- cubic diamond (C), O_C, charge +1, spin 1/2, about C3v symmetry, nucleus: C with 4 C at 1.54 to 1.55 Å, 2.52 Å from the atom with the most spin, mean of 6 alike: PBEsol on HSE06 geometries carbon-13 contact hyperfine coupling 9.70 MHz, anisotropic ¹³C HFC A_aniso (A∥ = A_iso + 2A_aniso) 1.22 MHz, spin density integrated over the atom's Voronoi cell 0.009 electrons